Computed values

near-interface O vacancy in Al2O3/Al0.25Ga0.75N(0001), 3.1 Å deep in a-Al2O3 on Ga-face Al0.25Ga0.75N (0001), interface 1, 3 Al neighbours; r²SCAN (remark: one site in one model; not converged with the cell's size; a lower structure may be missing; the same calculation in HSE06 missed its lab check); effective U for charge state +1: -0.67 eV